Within r2SCAN on HSE06 geometries, an aluminum vacancy defect complexed with substitutional gallium on the aluminum site ($\mathrm{Vac_{Al}}$–$\mathrm{Ga_{Al}}$) in wurtzite AlN (P6$_{3}$mc, no. 186) (charge -1, spin 1, about C1 symmetry, nucleus: N with 3 Al at 1.80 to 1.82 Å, 3.45 Å from the atom with the most spin) (remark: in a test radical the isotropic part was over 25% off the all-electron value) is found to have a ¹⁴N isotropic hyperfine coupling constant of 5.03 MHz and a ¹⁴N anisotropic hyperfine constant b (A∥ = a + 2b) of 3.07 MHz.
Au on In's site in bixbyite In2O3 (Ia-3) (on the In site with 6 O neighbours at a mean 2.18 Å, net spin 0 μB at charge +2 and 1 μB at charge +1) was studied in r2SCAN + one-dimensional multiphonon theory with HSE06 coupling (remark: one charge is never the lowest (negative U); the host also self-traps holes; other routes probably dominate; the repulsion is overstated; such values missed their lab check badly, and real capture can be far faster), where its σ$_{p}$(T = 300 K) for direct multiphonon capture of a hole at a defect of charge +1 equals 7.9e-22 cm².
Within RPBE//r2SCAN+rVV10, the ligand transfer O* + BBr3 → O-BBr2* + Br*, which hands Br to a top Si atom (originally bonded to 4 O) on amorphous SiO$_{2}$ containing 1.4 free OH per nm² (in-plane supercell area: 1.45 nm2) (remark: not checked against measurements; one patch of a glass that a learned potential made; the site is in a strained three-membered ring; the surface is metastable, as it has a lower form) is found to have a pre-reaction adsorption energy, negative for a bound state of 0.43 eV and a product energy with respect to the separated reactants of -0.61 eV.
Within HSE06 on r2SCAN geometries, an O atom (neighbours Ga at 1.80 Å (which has 4 O), Zn at 1.93 Å (4 O), Zn at 1.93 Å (4 O); 3.3 Å from the defect) at an O vacancy holding one H (charge -1; as H on metal; the missing O was bonded to 2 Ga and 1 Zn; nearest metals Ga at 1.9 Å, Zn at 2.1 Å, Ga at 2.6 Å, Zn at 3.0 Å and Zn at 3.1 Å) in amorphous gallium-zinc oxide (1:1 Ga:Zn) (remark: such values missed their lab check; a learned potential made the glass; metals trap two of the electrons) is found to have a C_Q(¹⁷O) of -5.34 MHz and an asymmetry η$_{Q}$ of the quadrupole coupling tensor of 0.68.
Within r2SCAN meta-GGA, an O atom (bonded to 2 In and 2 Zn at 2.05 to 2.20 Å) in amorphous indium-zinc oxide (1:2 In:Zn) (sample 3, generated by quenching, no defect introduced) (remark: such values missed their lab check; a learned potential made the glass) is found to have a C_Q(¹⁷O) of 2.36 MHz and an asymmetry η$_{Q}$ of the quadrupole coupling tensor of 0.61.
the reaction MoH2Cp2(g) + 2 SiHCl3(g) + 3 H2(g) → MoSi2(s) + CpH(g) + 3/2 C2H4(g) + C2H2(g) + 6 HCl(g) was studied in optB88-vdW//rev-vdW-DF2 (remark: this method missed its lab check, putting depositions too far uphill), where its ΔE$_{elec}$ of reaction equals 5.71 eV, its Gibbs free energy change at 200 °C for gaseous reactants and products each at 1 bar equals 3.08 eV, its Gibbs free energy change at 300 °C for gaseous reactants and products each at 1 bar equals 2.51 eV and its Gibbs free energy change at 400 °C for gaseous reactants and products each at 1 bar equals 1.95 eV.
Within rev-vdW-DF2, an ordered monolayer of the carboxylic acid C7H5F9O2 (R-COOH → RCOO* + ½ H2, R = 1H,1H,2H,2H-perfluorohexyl) on bare Rh(111) (2.68 molecules per nm², 1 per cell) (remark: not checked against measurements) is found to have an average reaction energy per adsorbate (uncoated surface and gas as reference, negative = favourable) of -1.25 eV, a monolayer formation energy per unit area from the uncoated surface and the gas (negative if favourable) of -3.3 eV/nm² and a substrate work function before coating of 5.46 eV.
A free-standing 1.09 nm thick (0001) film of TaSi2 (P6222) (5 atomic layers, 300 K, current along [11-20]) was studied in RPBE on rescaled r2SCAN geometries (remark: not checked against measurements), where its ballistic conductance per unit width at E − E$_{F}$ = -0.2 eV equals 7.81 G₀/nm, its ballistic conductance per unit width at E − E$_{F}$ = -0.1 eV equals 8.95 G₀/nm, its ballistic conductance per unit width at E − E$_{F}$ = +0.1 eV equals 9.59 G₀/nm and its ballistic conductance per unit width at E − E$_{F}$ = +0.2 eV equals 8.57 G₀/nm.
Within DFT (PBEsol), diffusion of the interstitial O along the (112)[1-10] symmetric tilt grain boundary in θ-CuAl2 (remark: not checked against measurements; a path might leave an antisite behind) is found to have a [1$\bar{1}$0] migration barrier of 1.64 eV, a [11$\bar{1}$] migration barrier of 1.64 eV, a lowest-direction migration energy relative to bulk of 0.45 eV and a migration barrier in the easiest direction minus the bulk's, plus the segregation energy of 0.31 eV.
Within rev-vdW-DF2//r2SCAN+rVV10, the reaction O(surface) + 2 HCl(g) → 2 Cl(surface) + H2O(g) on initially bare (110)-oriented rutile GeO$_{2}$ after replacement of 3.7 × 10¹⁴ O atoms/cm² with 2 Cl per atom removed (in-plane supercell area: 1.07 nm2) (remark: not checked against measurements; sensitive to the slab's thickness) is found to have a ΔE$_{r}$ averaged over coverage from 0 to this value of -0.65 eV and a mean energy of reaction for raising the coverage from 2.8 per nm² to this value of 0.23 eV.
Within optB88-vdW//rev-vdW-DF2, surface Al(CH$_{3}$)$_{3}$ splitting into Al(CH$_{3}$)$_{2}$ and CH$_{3}$, all adsorbed, on Al/Ir-terminated IrAl(110) precovered with 9.8 F per nm² (periodic surface cell of 1.02 square nanometres) (remark: the same calculation in rev-vdW-DF2 missed its lab check on clean surfaces' barriers; the surface itself rearranges; the layer rearranges into a higher form than its reference, and a lower one may exist; an adsorbed state may be short-lived; it may split as it lands; the layer has a lower arrangement that the search missed; the search may have missed a lower arrangement of the layer; may include a further rebuilding of the surface; an earlier saddle may be higher) is found to have an energy barrier for the surface reaction from the adsorbed initial state of 0.12 eV.
Within r2SCAN meta-GGA, an O atom (bonded to 4 Zn; 3.39 Å from the defect) at an O vacancy (charge +2; the missing O was bonded to 1 In and 3 Zn; nearest metals Zn at 2.2 Å, Zn at 2.2 Å, In at 2.6 Å, Zn at 2.6 Å and Zn at 3.5 Å) in amorphous In-Zn oxide (In:Zn = 1:3) (remark: such values missed their lab check; a learned potential made the glass) is found to have a C_Q(¹⁷O) of 3.60 MHz and an asymmetry η$_{Q}$ of the quadrupole coupling tensor of 0.54.
Within RPBE on r2SCAN geometries, Sb migration by the vacancy mechanism in ZrC (Fm-3m) (on Zr's site, paired with a vacancy of Zr, rich limits set by the pure elements or spontaneous vacancies, ignoring other compounds) (remark: the same calculation in r2SCAN missed its lab check; a lower path may be missing; diffusion in real samples may be far faster) is found to have an activation energy of diffusion with equilibrium vacancies, Zr-rich of 8.91 eV and an activation energy of diffusion with equilibrium vacancies, C-rich of 8.03 eV.
Substitutional palladium on the zinc site ($\mathrm{Pd_{Zn}}$) in zinc-blende ZnTe was studied in r2SCAN+rVV10 (remark: this charge state isn't settled), where its palladium Bader net charge at a total defect charge of +1 equals -0.01 e and its palladium Bader net charge at a total defect charge of 0 equals -0.06 e.
Within optB88-vdW//rev-vdW-DF2, WCl$_{6}$(ads) on Si-terminated t-WSi$_{2}$(112) (Cl precoverage = 6.4 nm⁻²) (periodic surface cell of 1.24 square nanometres) (remark: the same calculation in rev-vdW-DF2 missed its lab check on clean surfaces; the surface itself rearranges; it may split as it lands; a ligand has nearly left the adsorbed molecule; an adsorbed state may be short-lived; the layer has a lower arrangement that the search missed; may include a further rebuilding of the surface) is found to have a ΔΔE_ads vs. clean surface (positive = weaker binding) of 1.51 eV.
An In atom (bonded to 6 O; 3.29 Å from the defect) at interstitial H (charge -1; as H on metal; nearest metals Zn at 1.7 Å, Ga at 2.0 Å, In at 2.2 Å, In at 2.3 Å and Zn at 2.9 Å) in amorphous 2:3:1 indium-gallium-zinc oxide was studied in LAK on r2SCAN geometries (remark: such values missed their lab check, which had only other elements; a learned potential made the glass; usually not the lowest form at this charge), where its quadrupole coupling constant C_Q of ¹¹⁵In equals 181 MHz.
The etch step (*N)2(*NH)SiF + HCl(g) + NH3(g) → (*N)2SiClF···*NH2 + NH3(g) (HCl adding across the Si-N back bond (to *NH), with NH3 as the proton's relay) on (0001) surface of β-Si$_{3}$N$_{4}$ terminated by NH$_{2}$ (6.0 nm⁻²) and NH (6.0 nm⁻²) (lateral cell size: 1.50 nm²) was studied in transition-state theory on HSE06-D3(BJ)//r2SCAN+rVV10 with a CCSD(T) cluster correction (remark: r2SCAN+rVV10 missed its lab check on barriers; a higher saddle may lie on the way; a proton is already shared or passed in the adsorbed state; the saddle covers only a later part of the step), where its log10 of the rate constant in s⁻¹ for passage from the adsorbed state through the TS at 25 °C equals -37.2, its log10 of the rate constant in s⁻¹ for passage from the adsorbed state through the TS at 250 °C equals -15.9 and its log10 of the rate constant in s⁻¹ for passage from the adsorbed state through the TS at 600 °C equals -4.5.
A freestanding 0.68 nm (111) film of Pt (Fm$\bar{3}$m, no. 225) (3-atomic-layer slab, ordered H adsorption on the top side at a coverage of 7.5 × 10¹⁴ atoms/cm², conduction along [1$\bar{2}$1] at 300 K) was studied in r2SCAN on rescaled PBEsol geometries (remark: not checked against measurements), where its ballistic conductance per unit width at E − E$_{F}$ = -0.2 eV equals 13.6 G₀/nm, its ballistic conductance per unit width at E − E$_{F}$ = -0.1 eV equals 13.1 G₀/nm, its ballistic conductance per unit width at E − E$_{F}$ = +0.1 eV equals 13.3 G₀/nm and its ballistic conductance per unit width at E − E$_{F}$ = +0.2 eV equals 12.5 G₀/nm.
a perovskite BaTiO$_{3}$ supercell of 8 formula units with 1 Ti replaced by Zn and 1 O removed (stress-free monoclinic Cm phase, most stable ordering found, pseudocubic frame with a ≤ b ≤ c) was studied in DFT-LDA (remark: not checked against measurements), where its lattice parameter along the a axis equals 3.939 Å, its lattice parameter b equals 3.939 Å, its c-axis lattice constant equals 3.976 Å, its cell volume per formula unit equals 61.68 Å³ and its ⟨B–X–B⟩ angle (B = octahedral cation, X = bridging anion) equals 174.3 °.
the prereactive complex in the gas-phase abstraction reaction of F atoms with Al(CH$_{3}$)$_{2}$Cl forming Al(CH$_{2}$)(CH$_{3}$)Cl and HF (doublet spin state) was studied in ωB97X-D3(BJ), where its S$_{rel}$ (298 K, 1 bar, separated reactants as zero) equals -105.9 J/(mol K), its length of the extra aluminum-fluorine bond connecting the two reaction partners equals 1.66 Å, its Mayer bond index of the additional Al–F bond joining the two reactants equals 1.07, its net Hirshfeld charge on the first reactant moiety equals 0.32 e and its sum of atomic spin populations over the first reactant equals 0.98.
Within r2SCAN meta-GGA, an O atom (bonded to 1 In, 2 Ga and 1 Zn; to 2 Ga and 1 Zn without the defect; 3.31 Å from the defect) at an O vacancy (charge 0; the missing O was bonded to 2 Ga and 1 Zn; nearest metals Ga at 1.7 Å, Ga at 1.7 Å, Zn at 2.8 Å, Ga at 3.2 Å and Ga at 3.3 Å) in amorphous In-Ga-Zn oxide (In:Ga:Zn = 1:3:2) (remark: not checked against measurements; a learned potential made the glass; with the core hole its sign may differ) is found to have a ΔE$_{B}$(O 1s, initial state) with respect to the pristine-film O average of 0.04 eV and an initial-state O 1s core-level shift (CLS) from the same atom's binding energy in the pristine structure of 0.20 eV.
7.6×10²⁰ cm⁻³ S-doped SiC (polytype 3C, F-43m, Si-site dopant fraction 1.56%) (periodic dopant array, charge state q = 0, cell fixed to the undoped r2SCAN lattice, local symmetry -43m, no SOC) was studied in r2SCAN meta-GGA (remark: the same calculation in HSE06 missed its lab check; another form is close in energy, and other methods may prefer it), where its optical effective mass for the same electron doping modeled by a rigid Fermi-level shift in the undoped host equals 0.372 m_0 and its unscreened Drude plasma frequency of the pure host with equivalent rigid-band electron doping equals 2.37 eV.
the reaction cyclo[CCHCH(O)CHCH]* + O* → cyclo[CCCHCH(O)CH]* + OH* on Ir(100) was studied in RPBE//rev-vdW-DF2 (remark: not checked against measurements), where its reaction energy with each species adsorbed separately equals -0.12 eV.
Substitutional tungsten on the hafnium site ($\mathrm{W_{Hf}}$) in o-HfO$_{2}$ (Pca2$_{1}$, no. 29) (total magnetic moment 3 μB for q = -1 and 2 μB for q = -2) was studied in r2SCAN meta-GGA (remark: one charge is never the lowest (negative U); from an extrapolated curve; such barriers missed their lab check, and real ones can be far lower), where its classical electron trapping barrier from configuration-coordinate potential energy curves, defect charge -1 before capture equals 0.08 eV, its activation barrier for capture of an electron at charge -1, Marcus model equals 0.09 eV and its non-radiative hole-capture barrier by Marcus theory, starting from charge state -2 equals 1.82 eV.